Computed values

Crystal & Symmetry & System & Theory & Remark & Result \\
\hline
Sn3Bi4 & P-43m & at 2 GPa & optB88-vdW & - & V/N 36.3 Å³/atom \\
CaLaZn & I4mm & - & TM & - & N(E) within ~0.2 eV of E$_F$ 0.937 states/eV per atom; average Fermi velocity 2.583 10⁵ m/s \\
Cu$_4$GeTe$_5$ & R$\bar{3}$m & keeping the Sn$_4$GeTe$_5$ lattice & r2SCAN+rVV10 & doubtful & N(E) within ~0.2 eV of E$_F$ 0.719 states/eV per atom \\
Fe$_8$Sn & I4/mmm & - & PBEsol & - & N(E) within ~0.2 eV of E$_F$ 0.976 states/eV per atom; spin polarization near E$_F$ -26.26 %; highest spin moment of any atom 2.287 Bohr magnetons \\
WMo3O8 & Immm & - & PBEsol+DMFT & - & maximum dynamically screened moment of a d shell in the paramagnetic state 0.249 Bohr magnetons; maximum instantaneous local moment of a d shell 1.649 Bohr magnetons; m*/m$_{band}$ 1.200 \\
LaBiO$_4$ & C2/c & -0.5% [010] uniaxial strain & HSE06 & - & longest Bi–X distance (X = first-shell neighbor) 2.335 Å; mean ε$_{trans}$ 0.121 % \\
Ti$_3$PbO & Pm$\bar{3}$m & - & r2SCAN & - & a 4.254 Å; ρ 7.914 g/cm3; average nearest-neighbor distance 2.303 Å \\
W3Sn & Pm-3n & - & r2SCAN+rVV10 & - & N(E) within ~0.2 eV of E$_F$ 0.504 states/eV per atom \\
D019 V$_3$Sn & P6$_3$/mmc & (0001)-plane biaxial strain: -1.5% & r2SCAN & - & strain along the (0001) plane normal 1.095 % \\
Na$_2$TiWN$_4$ & I$\bar{4}$ & - & WC & doubtful & average electron effective mass 0.87 m_0 \\
Hf2Pd3Si4 & P-3m1 & - & PBEsol & - & V/N 17.6 Å³/atom \\
Ti3IrCo2 & P-3m1 & - & PBEsol+DMFT & - & maximum dynamically screened moment of a d shell in the paramagnetic state 0.785 Bohr magnetons; maximum instantaneous local moment of a d shell 1.617 Bohr magnetons; m*/m$_{band}$ 1.864 \\
NbSTe & Imma & - & PBEsol & - & N(E) within ~0.2 eV of E$_F$ 0.519 states/eV per atom \\
C$_6$H$_6$S$_6$ & P2$_1$/c & - & r2SCAN+D3(BJ) & - & calculated direct gap E$_g$,dir 2.526 eV \\
W4S3Se5 & Pm & -0.8% biaxial strain in the (001) plane & MS2 & doubtful & average electron effective mass 0.49 m_0 \\
SnPbGe$_4$Si$_{10}$ & Amm2 & (010)-plane biaxial strain: -0.75% & r2SCAN & - & longest Pb–X distance (X = first-shell neighbor) 2.608 Å; strain along the (010) plane normal 0.361 % \\
Ca$_2$NiCd$_3$Ga$_4$ & P$\bar{4}$m2 & - & r2SCAN+rVV10 & - & V/N 20.5 Å³/atom \\
FeCo$_2$Rh & I$\bar{4}$m2 & - & HISS & - & N(E) within ~0.2 eV of E$_F$ 0.283 states/eV per atom; spin polarization near E$_F$ -25.59 %; highest spin moment of any atom 3.421 Bohr magnetons \\
Ge$_2$SnSe$_2$Te$_2$ & C2/m & - & rev-vdW-DF2 & - & V/N 27.3 Å³/atom \\
Co2Al2Ge & P-3m1 & - & HSE12s & - & calculated band-gap energy 0.00 eV \\
Li$_2$GeF$_6$ & R3 & - & PBEsol & - & G$_H$ 21.94 GPa; E$_{VRH}$ 55.57 GPa; stiffness matrix element C11 86.83 GPa; stiffness matrix element C12 28.23 GPa; stiffness matrix element C13 18.08 GPa \\
LiLuS$_2$ & R$\bar{3}$m & - & PBEsol & - & E$_{form}$ -1.89 eV per atom \\
Al$_4$SnC$_2$Se & P$\bar{6}$m2 & - & HSE06 & - & N(E) within ~0.2 eV of E$_F$ 0.100 states/eV per atom \\
Ti4CoNiAl5 & Pm & -3% biaxial strain in the (010) plane, other dimensions held & r2SCAN & - & average nearest-neighbor distance 2.449 Å; d$_{min}$(Ni–first shell) 2.392 Å; longest Ni–X distance (X = first-shell neighbor) 2.528 Å \\
tetragonal tungsten bronze K$_2$LaNb$_5$O$_{15}$ & P4/mbm & (001)-plane biaxial strain: -3.6% & r2SCAN & - & wavenumber of the lowest-lying optical phonon at the Brillouin zone centre (negative if imaginary) -268.7 cm^-1; ⟨ε$_∞$⟩ 5.434; directionally averaged long-wavelength refractive index 2.331; birefringence (n$_e$ − n$_o$) 0.080 \\
In4N3P & R3m & - & r2SCAN & - & E$_{form}$ -0.05 eV per atom \\
La$_2$VNiO$_6$ & R$\bar{3}$ & - & r2SCAN & not the ground state & a 5.570 Å; cell length c 13.16 Å; ρ 6.808 g/cm3; average nearest-neighbor distance 2.037 Å \\
TeS2 & P63/mmc & - & HSE06+D3(BJ) & - & calculated direct gap E$_g$,dir 1.310 eV; relative energy E$_{rel}$ (reference: P212121 structure) 232.3 meV atom⁻¹ \\
TiSn$_3$S$_6$Se$_2$ & C2 & - & PBEsol & - & V/N 23.1 Å³/atom \\
Ir8Ni3 & C2/m & +0.75% uniaxial strain along [001] & optB88-vdW & - & N(E) within ~0.4 eV of E$_F$ 1.214 states/eV per atom \\
ScIn$_6$GaN$_8$ & P3m1 & - & SevenNet-0+D3(BJ) (machine-learned potential) & - & incompressibility 131 GPa \\
TaW$_5$Ti & Fmm2 & - & MACE-MPA-0 (machine-learned potential) & - & E$_{form}$ -0.04 eV per atom \\